Within HSE06 on r2SCAN geometries, an H atom (neighbours Ga at 1.66 Å (which has 3 O), In at 2.17 Å (3 O), In at 2.34 Å (5 O); nearest O at 2.54 and 2.73 Å) at an O vacancy holding one H (charge 0; as H on metal; the missing O was bonded to 2 In, 1 Ga and 1 Zn; nearest metals Ga at 1.8 Å, In at 2.0 Å, In at 2.5 Å, Zn at 2.6 Å and In at 3.2 Å) in low-density amorphous structure of InGaZnO$_{4}$ at 5.53 grams per cubic centimetre (remark: not checked against measurements; a learned potential made the glass; this form is never the stable one in HSE06) is found to have a ¹H isotropic hyperfine coupling constant of 94 MHz, a smallest-magnitude principal value of the ¹H hyperfine tensor of 86.0 MHz, a principal hyperfine parameter A$_{ii}$ of ¹H (second largest in magnitude) of 88.0 MHz and a largest-magnitude eigenvalue of the ¹H hyperfine matrix of 106 MHz.